Computed values

Mg3IrCu (space group Cmcm), (100) surface, 8.9 Å film
functional: r2SCAN+SOC
remark: doubtful: it includes the strain energy of another functional's geometry
γ_surf: 1.16 J m⁻²

Ti4MoRu3 (space group P4/mmm)
functional: DFT (r2SCAN)
DOS within ~0.4 eV of E_F: 0.545 states/eV per atom

SrTa2O6 (space group C2/m)
functional: HSE06+BSE
binding energy E_b of the lowest-energy direct exciton: 1.077 eV
optical gap (lowest bright exciton): 4.684 eV
index of refraction at 589 nm (excitons included): 2.074

NaLiBeGeSe4 (space group I-4)
functional: MACE-MPA-0+D3(BJ) (machine-learned potential)
remark: doubtful: the cell and its end members may not have kept one structure
excess enthalpy over a mechanical mixture of I-4 Na2BeGeSe4 and I-4 Li2BeGeSe4: 11.56 meV per atom

ScBN2 (space group P3m1), (11-20) surface plane, 9.1 Å thin film
functional: DFT (LDA)
remark: doubtful: it includes the strain energy of another functional's geometry
γ_surf: -1.64 J m⁻²

Sr2N2Cl (space group C2/c), (010) surface, 6.1 Å film
functional: hybrid DFT (HSE06)
work function Φ: 1.46 eV

Sb2SSeTe, Sn substituting for Sb (site 4 of 6) in a sheet, 1 in 18
functional: DFT (r2SCAN)
remark: doubtful: the cells may differ in a second way, such as a distortion that only some of them made, so their differences needn't come from the stated change
unit-cell parameter a: 4.123 Å
b: 21.39 Å
geometric thickness (center to center of the outermost atoms): 7.371 Å
average of the 6 shortest interatomic distances from the doping site: 2.983 Å
areal strain based on area per atom: 2.149 %

CaTlBr3 (space group P2_1/m)
functional: DFT (r2SCAN)
hole conductivity effective mass (directional harmonic mean): 0.985 m_0

Hf6MnAs2 (space group P-62m), Si substituting for As, 1 in 6
functional: DFT-PBEsol
substitution energy E_sub: 0.58 eV

RbScTl2Cl6 (space group R3), Co atom occupying a Tl lattice site (site 1 of 2), 1 out of 6
functional: BEEF-vdW
total spin magnetic moment of the cell: 2 μB
maximum spin magnetic moment on a single atom: 1.902 μB

Co7NiSiGe3 (space group Pm), Ga atom occupying a Ge lattice site (site 3 of 3), 1 out of 6
functional: DFT (LDA)
DOS within ~0.4 eV of E_F: 1.109 states/eV per atom
degree of spin polarisation around E_F: -8.63 %
total spin magnetic moment of the cell: 3.14 μB
maximum spin magnetic moment on a single atom: 0.310 μB

Ba2Sn2Sb3 (space group P-1), neutral Sb vacancy defect (site 2 of 3), relative to the pure elements, supercell of 28 atoms
functional: DFT (r2SCAN)
remark: doubtful: it relaxed to a cell whose proportions differ from the given one's by over 8%
E_form: 0.87 eV